tungsten carbide [No. 187], random vacancies on the W sublattice, defect-to-lattice-site ratio 2.9:100, corresponding to 6% of the tungsten positions by LDA on PBEsol geometries -> g(EF), electronic density of states per atom at the Fermi level 0.25 states/(eV atom)
platinum silicide [No. 62], suspended (100)-oriented film, 0.84 nm in thickness,, slab of 12 atomic layers cleaved to leave Si 0.96 Å above the underlying Pt plane on each face by PBEsol on rescaled r²SCAN geometries -> g(EF), electronic density of states per atom at the Fermi level 0.257 states/(eV atom)
nickel monoaluminide [No. 221], freestanding [100]-oriented nanowire, 0.46 nm in diameter,, 4-atom Al2Ni2 repeat unit by RPBE on rescaled r²SCAN geometries (remark: the relaxation wasn't fully converged; its moments gain little, and may vanish with more k-points) -> g(EF), electronic density of states per atom at the Fermi level 1.04 states/(eV atom)
rhodium silicide [No. 198], freestanding [110]-oriented nanowire, 1.07 nm in diameter,, 46-atom Rh23Si23 repeat unit by r2SCAN -> g(EF), electronic density of states per atom at the Fermi level 0.332 states/(eV atom)
iridium [No. 225], suspended (110)-oriented film, 0.41 nm in thickness,, 3-atomic-layer-thick film by PBEsol on rescaled r²SCAN geometries -> g(EF), electronic density of states per atom at the Fermi level 1.61 states/(eV atom)
molybdenum phosphide [No. 187], freestanding [2-1-10]-oriented nanowire, 0.83 nm in diameter,, 12-atom Mo6P6 repeat unit by PBEsol on rescaled r²SCAN geometries (remark: functionals differ widely on its moments) -> g(EF), electronic density of states per atom at the Fermi level 0.718 states/(eV atom)
OsAl [No. 221], aluminum atoms randomly occupying osmium lattice sites, defect-to-lattice-site ratio 6.1:100, corresponding to 12% of the osmium positions by LDA on PBEsol geometries -> g(EF), electronic density of states per atom at the Fermi level 0.55 states/(eV atom)
RuAl [Pm-3m], free-standing 2.95 nm thick (110) film, 14 atomic layers, with 7.9 F atoms/nm² adsorbed in an ordered layer on the top face by r2SCAN (remark: magnetic here, unlike the bulk, perhaps spuriously; functionals differ widely on its moments) -> DOS at EF per conductor atom 0.779 states/(eV atom)
rhodium metal [No. 225], suspended (111)-oriented film, 1.1 nm in thickness,, 5 atomic layers thick, top surface covered by an ordered hydrogen overlayer at 8 atoms nm⁻² by RPBE on rescaled r²SCAN geometries (remark: functionals differ widely on its moments) -> DOS at EF per conductor atom 1.63 states/(eV atom)
molybdenum [No. 229], suspended (110)-oriented film, 0.89 nm in thickness,, 4-atomic-layer-thick film by PBEsol on rescaled r²SCAN geometries -> g(EF), electronic density of states per atom at the Fermi level 0.899 states/(eV atom)
ruthenium metal [No. 194], suspended (10-10)-oriented film, 1.17 nm in thickness,, 10-layer slab, Ru-terminated on both sides with an as-cut outer interlayer spacing of 0.78 Å, ordered N adlayer on the top surface at 8.7 atoms/nm² by PBEsol on rescaled r²SCAN geometries (remark: functionals differ widely on its moments) -> DOS at EF per conductor atom 1.17 states/(eV atom)
NiSi [Pnma], randomly placed interstitial O atoms, 6.2 per 100 lattice sites by PBEsol (remark: a cell changed shape, which a film might not allow; not fully relaxed) -> g(EF), electronic density of states per atom at the Fermi level 0.31 states/(eV atom)
niobium phosphide [No. 109], freestanding [110]-oriented nanowire, 0.93 nm in diameter,, 20-atom Nb10P10 repeat unit by PBEsol on rescaled r²SCAN geometries (remark: partly reconstructed from the ideal cut; functionals differ widely on its moments) -> g(EF), electronic density of states per atom at the Fermi level 0.791 states/(eV atom)
elemental silver [No. 225], freestanding [110]-oriented nanowire, 2.04 nm in diameter,, 55 atoms/cell by PBEsol on rescaled r²SCAN geometries -> g(EF), electronic density of states per atom at the Fermi level 0.278 states/(eV atom)
zirconium mononitride [No. 225], suspended (100)-oriented film, 0.92 nm in thickness,, 4-atomic-layer-thick film by r2SCAN -> g(EF), electronic density of states per atom at the Fermi level 0.410 states/(eV atom)
aluminum [No. 225], random distribution of interstitial hydrogen, c = 2.9/100 per lattice site by r²SCAN on PBEsol geometries -> g(EF), electronic density of states per atom at the Fermi level 0.38 states/(eV atom)
hafnium mononitride [No. 225], aluminum atoms randomly occupying hafnium lattice sites, defect-to-lattice-site ratio 2.9:100, corresponding to 6% of the hafnium positions by PBEsol -> g(EF), electronic density of states per atom at the Fermi level 0.30 states/(eV atom)
rhodium aluminide [No. 221], suspended (110)-oriented film, 1.89 nm in thickness,, 9-atomic-layer-thick film by RPBE on rescaled r²SCAN geometries -> g(EF), electronic density of states per atom at the Fermi level 0.300 states/(eV atom)
ruthenium monosilicide [No. 221], freestanding [100]-oriented nanowire, 0.81 nm in diameter,, 12-atom Ru6Si6 repeat unit by r2SCAN (remark: magnetic here, unlike the bulk, perhaps spuriously; functionals differ widely on its moments; its moments gain little, and may vanish with more k-points) -> g(EF), electronic density of states per atom at the Fermi level 0.617 states/(eV atom)
titanium disilicide [No. 70], antisite mixing between the sublattices, LRO parameter 0.51, ordered = 1, random = 0 by LDA on PBEsol geometries (remark: the lattice partly rebuilt itself on relaxing; a cell changed shape, which a film might not allow; not fully relaxed) -> g(EF), electronic density of states per atom at the Fermi level 0.52 states/(eV atom), per-atom energy increase over the pristine crystal 0.316 eV per atom
Rh80P20 (amorphous), melt-and-quench method by PBEsol (remark: a learned potential made the glass) -> electronic DOS N(εF) per atom 1.2 states/(eV atom)
dimolybdenum nitride [No. 141], random vacancies on the N sublattice, defect-to-lattice-site ratio 6.2:100, corresponding to 19% of the nitrogen positions by r²SCAN on PBEsol geometries (remark: the perfect host distorts too; even the perfect host changes shape in PBEsol, so it may not keep this structure) -> g(EF), electronic density of states per atom at the Fermi level 0.52 states/(eV atom)
platinum [No. 225], suspended (111)-oriented film, 2.26 nm in thickness,, 10-atomic-layer-thick film by PBEsol -> g(EF), electronic density of states per atom at the Fermi level 2.20 states/(eV atom)
nickel disilicide [No. 225], suspended (100)-oriented film, 0.45 nm in thickness,, 3-atomic-layer slab with two Si-terminated surfaces by RPBE on rescaled r²SCAN geometries -> g(EF), electronic density of states per atom at the Fermi level 0.556 states/(eV atom)
AuAl (amorphous), melt-and-quench method by PBEsol (remark: a learned potential made the glass) -> electronic DOS N(εF) per atom 0.29 states/(eV atom), energy above the P21/m crystal 0.113 eV/atom
cobalt monosilicide [No. 198], suspended (100)-oriented film, 1.1 nm in thickness,, 20-atomic-layer slab, both surfaces Co/Si-terminated and cut 0.87 Å above the next Co/Si layer, ordered O adlayer on the top surface at 5.2 atoms/nm² by PBEsol on rescaled r²SCAN geometries -> DOS at EF per conductor atom 0.652 states/(eV atom)
copper [No. 225], suspended (110)-oriented film, 0.76 nm in thickness,, 6 atomic layers thick, top surface covered by an ordered oxygen overlayer at 5.5 atoms nm⁻² by PBEsol on rescaled r²SCAN geometries -> DOS at EF per conductor atom 0.455 states/(eV atom)
cobalt aluminide [No. 221], suspended (110)-oriented film, 1.2 nm in thickness,, 6 atomic layers thick, top surface covered by an ordered hydrogen overlayer at 8.9 atoms nm⁻² by r²SCAN on rescaled PBEsol geometries -> DOS at EF per conductor atom 0.487 states/(eV atom)
Al3Sc [Pm-3m], free-standing 0.61 nm thick (100) film, 3 atomic layers, both faces Al-terminated, with 6 Cl atoms/nm² adsorbed in an ordered layer on the top face by RPBE on rescaled r²SCAN geometries -> DOS at EF per conductor atom 0.486 states/(eV atom)
titanium [No. 194], aluminum atoms randomly occupying titanium lattice sites, c = 3.1/100 per lattice site by PBEsol -> g(EF), electronic density of states per atom at the Fermi level 0.92 states/(eV atom)
tungsten disilicide [No. 139], phosphorus atoms randomly occupying silicon lattice sites, defect-to-lattice-site ratio 5.8:100, corresponding to 9% of the silicon positions by PBEsol -> g(EF), electronic density of states per atom at the Fermi level 0.18 states/(eV atom)
niobium arsenide [No. 109], suspended (100)-oriented film, 0.52 nm in thickness,, 3-atomic-layer-thick film by RPBE on rescaled r²SCAN geometries -> g(EF), electronic density of states per atom at the Fermi level 0.754 states/(eV atom)